Computed values

InPtF₆ [P-1], neutral H in an interstitial position (Hᵢ), 32-atom cell, from the pure elements | LDA (remark: doubtful: it includes the strain energy of another functional's geometry) | formation energy -1.33 eV
Ge₅Si [P-62m] | HSE | lattice constant a 6.880 angstrom | lattice constant c 6.554 angstrom | mass density 4.836 g cm⁻³ | mean distance to the closest neighbouring atom 2.415 angstrom | closest contact distance among atoms other than hydrogen 2.374 angstrom
ZnMg₃O₄(100) slab [Imm2], 8.7 Å film | HISS (remark: doubtful: it includes the strain energy of another functional's geometry) | surface energy σ 1.29 J/m²
InAg₃ [C2/m], Cd incorporated on the In sublattice (Cd(In)), 1 in 8 | MS-B86bl | D(E) averaged from about 0.4 eV below to about 0.4 eV above E_F 0.301 states/eV per atom